Computed values

DFT (PBEsol) run on Cd4Hg2STe5 (P3m1) finished: polycrystalline shear modulus in the Voigt-Reuss-Hill approximation = 13.61 GPa, E_Hill = 36.92 GPa, C11 = 64.64 GPa, C12 = 33.37 GPa, C13 = 29.65 GPa, C33 = 71.20 GPa